Calculated properties

| Compound | Space group | Case | Method | Remark | Result |
|---|---|---|---|---|---|
| overall reaction RhH(PF₃)₄(g) + (9/2)O₃(g) → Rh(s) + 4POF₃(g) + (9/2)O₂(g) + (1/2)H₂O(g) | - | - | ωB97M-V with measured sublimation enthalpies | this method missed its lab check | reaction enthalpy at 298 K -19.83 eV |
| model 2 of a normal Ge-Ge bond with 2 extra H atoms near the GeO₂/Ge(001) interface | - | z = 0.0 Å into Ge, with z = 0 at interface 1 | TASK | one site in one model; one charge is only metastable; the passivant doesn't stay bonded at the defect; the defect moves or rebonds away from this site; the same calculation in HSE06 missed its lab check | thermodynamic transition level ε(+2/+1) relative to the Ge valence band maximum -0.03 eV; thermodynamic transition level ε(+2/0) relative to the Ge valence band maximum -0.50 eV; thermodynamic transition level ε(+1/0) relative to the Ge valence band maximum -0.96 eV |
| nitrided SiO₂ layer on (11-20)-oriented 4H-SiC | - | Si atom (bonded to 1 N at 1.78 Å and 3 C at 1.86 to 1.91 Å; 4.7 Å from the defect's centre; 2.2 Å into the 4H-SiC from the interface) at interstitial H (charge -1; 6.8 Å into the 4H-SiC from the interface) in a stack | PBEsol ΔSCF on HSE06 geometries | atoms' shifts narrowly missed their lab check; one small model of the interface; the frozen core made Si's shifts 12% too large in test molecules | Si 2p BE shift (reference: mean peak position inside defect-free 4H-SiC) -0.01 eV; initial-state part of ΔEB(Si 2p) w.r.t. the mean EB of interior sites in 4H-SiC with the defect absent -0.17 eV; Si 2p CLS, final-state part (ref. mean line inside defect-free 4H-SiC) 0.16 eV |
| rearranged form of fluorinated monoclinic HfO2(-111), with F, after adsorbing 1.5 HF per nm² | - | reaction HF(g) → HF(surface, split or whole), 1.31 nm² cell | RPBE//r²SCAN+rVV10 | not checked against measurements; a rebuilt layer, which a real surface needn't reach | mean energy change of the reaction on going from zero to this coverage -1.00 eV; coverage-averaged reaction energy, 0.8 nm⁻² → this coverage -1.55 eV |
| RhAl | Pm-3m | Li migration by the vacancy mechanism, on Rh's site, paired with a vacancy of Rh | r²SCAN | not checked against measurements; an upper bound; activation energies built on it missed their lab check | Em (3D) 3.57 eV; maximum saddle-point energy of the dopant-moving jumps, with the lowest dopant–vacancy pair as zero 1.92 eV |
| α-cristobalite SiO2(101) with 4.9 single silanols per nm² | - | band of the O-H stretch of hydrogen-bonded OH2 bonded to Mg (one mode per cell) at the reacting site before the step Mg-O-H* + HfCl4 → Mg-O-HfCl3* + HCl (earlier: MgCp2 binds at O-H and loses Cp as CpH, then H2O replaces the grafted group's Cp with OH, releasing CpH), 1.6 nm² cell | r²SCAN+rVV10 | not checked against measurements; other bonds also changed, which the equation doesn't show | IIR per cell (E ⊥ surface) 200 km/mol |
| cubic Y₂O₃ | - | Ca_Y, charge 0, spin 1/2, on the Y site with 6 O at a mean 2.28 Å, about C1 symmetry, nucleus: O with 4 Y at 2.25 to 2.33 Å, 2.84 Å from the atom with the most spin | r²SCAN on HSE06 geometries | a lower, rearranged state exists; in a test radical the isotropic part was over 25% off the all-electron value | a_iso(¹⁷O) -10.6 MHz; ¹⁷O dipolar hyperfine coupling T (A∥ = a_iso + 2T) -13.2 MHz |
| product complex of the gas-phase ligand exchange Sn(N(CH3)2)4 + Al(CH3)3 → Sn(N(CH3)2)3(CH3) + Al(N(CH3)2)(CH3)2 | - | multiplicity = 1 | r²SCAN-D4//ωB97X-D3(BJ) | not checked against measurements | H(298 K) − ΣH(free reactants, 298 K) -209.7 kJ mol⁻¹ |
| GeH₄ adsorption on fluorinated rutile-phase SnO₂(110) (4.7 F_t and 4.7 F_br per nm²) | - | not dissociated, surface concentration 0.78E14 cm-2 | r²SCAN+rVV10 | not checked against measurements; depends on the slab's thickness; at best metastable, as a reacted form is lower in r2SCAN+rVV10 | electronic adsorption energy ΔE_ads, exothermic negative -0.22 eV |
| P solute at the Σ9 (111)/(-1-15)[1-10] asymmetric tilt GB in fcc Cu | - | most stable site, solute coverage of 1 atom per 1.00 nm² | r²SCAN | - | r_min(P–Cu) measured from the solute 2.38 Å; Q_Bader(P solute) -0.56 e; Voronoi volume VV of solute P 11.3 Å^3 |
| the reaction Al(C2H5)2(EtCp)* → Al(C2H5)(EtCp)* + C2H5* on Al/Ir-terminated IrAl(110) | - | - | optB88-vdW//rev-vdW-DF2 | the same calculation in rev-vdW-DF2 missed its lab check; an adsorbate's ring lies on the surface, and has nearly left its metal | intrinsic activation energy of the surface step, from the adsorbed reactant 0.58 eV |
| single Al adatom on 4H-SiC(0001), with one H on each top Si atom | - | - | rev-vdW-DF2 | the same calculation in r2SCAN+rVV10 missed its lab check on metal adatoms | Ead, free-atom reference (negative for exothermic adsorption) -0.402 eV |
| amorphous GaZnO_x (Ga/Zn = 1/1) | - | Zn atom (bonded to 4 O and 1 H; to 4 O without the defect; 2.21 Å from the defect) at an O vacancy holding one H (charge +1; as H on metal; the missing O was bonded to 2 Ga and 1 Zn; nearest metals Ga at 1.8 Å, Ga at 1.9 Å, Zn at 2.6 Å, Zn at 2.9 Å and Ga at 3.3 Å) | r²SCAN | such values missed their lab check; a learned potential made the glass | ⁶⁷Zn quadrupolar coupling constant C_Q 17.6 MHz; asymmetry parameter η of the electric field gradient tensor 0.78 |
| gaseous GaMe2Cl | - | name: chlorodimethylgallium | G0W0@ωB97X-D3(BJ)//ωB97X-D3(BJ) | not checked against measurements | binding energy of occupied level 8 counted down from the HOMO, degenerate levels counted once 22.5 eV; binding energy of occupied level 9 counted down from the HOMO, degenerate levels counted once 24.1 eV; binding energy of occupied level 10 counted down from the HOMO, degenerate levels counted once 26.5 eV; binding energy of occupied level 11 counted down from the HOMO, degenerate levels counted once 26.5 eV |
| cubic zirconium nitride ZrN | Fm-3m | compressive loading in the [110] direction, uniaxial stress state | r²SCAN | past the first instability in r2SCAN | true stress in compression at 22% strain 121.0 GPa; true stress in compression at 24% strain 134.2 GPa; true stress in compression at 26% strain 144.0 GPa; true stress in compression at 28% strain 150.5 GPa; true stress in compression at 28.5% strain 149.0 GPa; true stress in compression at 29% strain 151.1 GPa |
| amorphous Ga2O3 | - | O atom (bonded to 4 Ga at 1.96 to 2.11 Å), defect-free, quenched sample 7 | HSE06 on r²SCAN geometries | such values missed their lab check; a learned potential made the glass | C_Q (e²qQ/h) of ¹⁷O -1.27 MHz |
| Si0.5Ge0.5(100)-(2×1), with one F on each dimer atom | - | etch step F2(g) → F (on a further Ge) + F (on the site's neighbour Ge and a further Si), with the surface's Ge-Si parted (the first reaction of F2 near the Ge-Ge back bond of (*Ge)(*Si)(*SiF)GeF), near the site: one Ge that starts bonded to Si at 2.37, Ge at 2.43, Ge at 2.45 and Ge at 2.45 Å, 1.22 nm² cell | r²SCAN+rVV10 | not checked against measurements; one random arrangement of the alloy | initial-state adsorption energy Ead (negative for binding) -0.26 eV; ΔE (separated reactants → product) -5.24 eV |
| amorphous Ga-Zn oxide (Ga:Zn = 2:1) | - | O atom (bonded to 2 Ga and 1 Zn; 2.58 Å from the defect) at an O vacancy holding two H (charge 0; as two H on metals; the missing O was bonded to 3 Ga; nearest metals Ga at 1.8 Å, Ga at 2.1 Å, Ga at 2.2 Å, Zn at 3.4 Å and Ga at 3.5 Å) | HSE06 on r²SCAN geometries | such values missed their lab check; a learned potential made the glass | C_Q (e²qQ/h) of ¹⁷O 5.49 MHz |
| amorphous In-Ga oxide (In:Ga = 3:1) | - | O atom (bonded to 2 In and 1 Ga at 1.85 to 2.16 Å), defect-free, quenched sample 6 | r²SCAN | such values missed their lab check; a learned potential made the glass | C_Q (e²qQ/h) of ¹⁷O 5.06 MHz; asymmetry parameter η of the electric field gradient tensor 0.18 |
| monoclinic ZrO2 | P21/c | Cl on O's site next to F on O's site, charge +1, spin 1/2, on the O site with 3 Zr at a mean 2.09 Å and the O site with 3 Zr at a mean 2.09 Å, about C1 symmetry, nucleus: O with 4 Zr at 2.11 to 2.29 Å, 2.11 Å from the atom with the most spin | r²SCAN on HSE06 geometries | - | nuclear quadrupole coupling constant of ¹⁷O -0.50 MHz; spin density integrated over the atom's Voronoi cell 0.074 electrons |
| bare (100)-oriented TiN surface | - | ordered monolayer of the thiol C8H18S (R-SH → RS* + ½ H2, R = octyl) | BEEF-vdW on rev-vdW-DF2 geometries | this kind of calculation missed its lab check | most stable coverage by energy per molecule (among 3.2, 3.74 and 4.48) 3.20 molecules/nm² |
| amorphous multicomponent oxide with In, Ga and Zn cations in a mole ratio of 2:3:1 | - | O atom (bonded to 3 In and 1 Zn; 3.45 Å from the defect) at an O vacancy (charge +2; the missing O was bonded to 1 In and 2 Ga; nearest metals Ga at 2.2 Å, In at 2.2 Å, Ga at 2.8 Å, Zn at 3.0 Å and In at 3.1 Å) | r²SCAN | not checked against measurements; a learned potential made the glass; without the cell's charged background, about 0.2 eV higher per unit of positive charge; with the core hole its sign may differ | initial-state contribution to the O 1s binding energy shift from the average over O atoms in the defect-free film -0.52 eV; initial-state chemical shift of the O 1s XPS binding energy from the same atom's defect-free value 0.04 eV |
| p(2×2) asymmetric-dimer reconstruction of clean Ge(100) | - | Cl atom (bonded to Ge of the surface) of the adsorbed product of the step TiCl4 → TiCl3* + Cl*, adsorbed at a surface density of 0.78 × 10¹⁴ per cm² | PBEsol ΔSCF on r²SCAN+rVV10 geometries | not checked against measurements; the product may have lower forms | Cl 2p3/2 binding energy shift relative to Cl bonded to Ti in gas-phase TiCl₄ -3.06 eV |
| gallium phosphide GaP | - | Hᵢ, spin-polarized, total moment 1 μB at charge state 0 and 0 μB at charge state -1, not the lowest-energy structure but a metastable one at charge state -1 | DD-r²SCAN + one-dimensional multiphonon theory with HSE06 coupling | one charge is never the lowest (negative U); from an extrapolated curve; such values missed their lab check badly, and real capture can be far faster | direct nonradiative multiphonon electron capture cross section at T = 300 K, initial charge state 0 1.6e-17 cm² |
| the reaction Ni(tmeda)Cl2* + AlI3* → Ni(tmeda)Cl* + AlClI3* on Al-terminated NiAl(100) | - | tmeda: tetramethylethylenediamine | harmonic transition-state theory on optB88-vdW//rev-vdW-DF2 | the same calculation in rev-vdW-DF2 missed its lab check on barriers; an adsorbate has partly split; the barrier may be far too high, as the path may not begin at the reactant's lowest pose; only an estimate, as no saddle converged; further bonds break past the saddle | log10(k_rev/s⁻¹) at 300 °C, per site at unit coverages 6.7 |
| gaseous Pt(OH)(dmap) | - | name: (1-dimethylamino-2-propoxo)(hydroxo)platinum | ωB97M-V//ωB97X-D3(BJ) | - | cation relaxation energy (E_relaxed − E_neutral geometry) -0.68 eV; energy change on structural relaxation of the anion after vertical electron attachment -0.75 eV |
| the aqueous cleavage of the Si-O bond of SiF3-OH by H3PO4 with H3O⁺ | - | 3 further explicit waters, etchant at 1 mol/L, its parts already together, associative path | PBE0-D3(BJ)/SMD//B3LYP-D4 | this method missed its lab check | free energy of activation ΔG_act (25 °C, max. rise from reactants or any prior minimum) 56.2 kJ mol⁻¹; base-10 logarithm of the per-bond Eyring rate in s⁻¹ at 25 °C and a pre-associated etchant concentration of 1 mol L⁻¹ 3.0 |
| GaN(10-10) whose top Ga and N atoms carry one NH₂ and one H respectively, after F has displaced 4.1 NH₂ per nm² | - | 0.99 nm² supercell | r²SCAN+rVV10 | from a provisional projection | mean ICOHP of the intact Ga–N back bonds before modification, for surface Ga bonded to 1 F of the added atoms -5.46 eV; post-modification mean ICOHP of surviving back bonds to N at surface Ga bonded to 1 added F -5.67 eV |
| gaseous MoF2Cl | - | name: chlorodifluoromolybdenum | binary-encounter-Bethe (BEB) theory on G0W0 levels//ωB97X-D3(BJ) | not checked against measurements | ⟨σ_ion v⟩ for Maxwellian electrons at kT_e = 2 eV 2e-16 m³/s; ⟨σ_ion v⟩ for Maxwellian electrons at kT_e = 3 eV 1.7e-15 m³/s; ⟨σ_ion v⟩ for Maxwellian electrons at kT_e = 5 eV 1.2e-14 m³/s; ⟨σ_ion v⟩ for Maxwellian electrons at kT_e = 10 eV 6.6e-14 m³/s |
| 6-atom gold nucleus on the surface of monolayer MoTe₂ | - | without surface reaction | rev-vdW-DF2 | the same calculation in r2SCAN+rVV10 missed its lab check; the flat form isn't level | E(heaped or upright) − E(flat-lying) 0.11 eV |
| reaction Ti(CH₃)Cl₃* → TiCl₃* + CH₃* on Al-terminated Al₃Ti(110) whose surface already holds 7.1 CH₃ per nm² | - | supercell area of 1.4 nm² | optB88-vdW//rev-vdW-DF2 | the same calculation in rev-vdW-DF2 missed its lab check on clean surfaces' barriers; the layer has a lower arrangement that the search missed; the saddle has no imaginary mode on a rigid slab; the program warned about an electronic state; the search may have missed a lower arrangement of the layer; the layer is metastable; a lower path may have been missed | transition-state energy relative to the gas-phase reactant 0.88 eV |
| hexagonal niobium silicide NbSi₂ | P6₂22 | Co_Si, chemical potentials bounded by the elemental phases or spontaneous vacancy formation, competing compounds not considered | optB86b-vdW on r²SCAN geometries | not checked against measurements | defect formation energy of dissolved Co, Nb-rich chemical potentials, bulk Co reference 0.59 eV; defect formation energy of dissolved Co, Si-rich chemical potentials, bulk Co reference 1.39 eV |